{"compound": "Nb4PtRh11", "space_group": "I4/mmm", "method": "rev-vdW-DF2", "remark": "doubtful: the average over energy may be far from the value at the Fermi level itself, and can even change the other way", "DOS within ~0.4 eV of EF [states/eV per atom]": 0.614}
{"compound": "Mg2ScPd", "space_group": "Cmcm", "method": "DFT (PBEsol)", "DOS within ~0.4 eV of EF [states/eV per atom]": 0.641}
{"compound": "HgGeSe", "space_group": "P3m1", "system": "Ga_Hg, 11.1% Ga", "method": "DFT (LDA)", "DOS within ~0.4 eV of EF [states/eV per atom]": 0.248}
{"compound": "Ni3Ag3Al2", "space_group": "Pmm2", "method": "r2SCAN+rVV10", "DOS within ~0.4 eV of EF [states/eV per atom]": 0.550}
{"compound": "RuCo3Si8", "space_group": "Fmmm", "system": "Ni substituting for Co (site 2 of 2), 1 in 6", "method": "DFT (LDA)", "DOS within ~0.4 eV of EF [states/eV per atom]": 0.397}
{"compound": "PdSn5", "space_group": "Fmmm", "system": "Zn substituting for Pd, 1 in 4", "method": "BEEF-vdW", "DOS within ~0.4 eV of EF [states/eV per atom]": 0.447}
{"compound": "Ca2IrCuN", "space_group": "P4/mmm", "system": "neutral Cu_i, 30-atom cell", "method": "BEEF-vdW", "DOS within ~0.4 eV of EF [states/eV per atom]": 0.363}
{"compound": "rhombohedral perovskite LaCuO3", "system": "Ge_Cu, 1 in 8", "method": "DFT (PBEsol)", "DOS within ~0.4 eV of EF [states/eV per atom]": 0.279}